Computed values

crystal; symmetry; theory; highest Γ-point phonon frequency without LO–TO splitting [cm⁻¹]
Zr5Pb2B8; P-6m2; r2SCAN; 738
tetragonal RbNi₁₂CuZn₉Sb₂; P4/mmm; r2SCAN; 271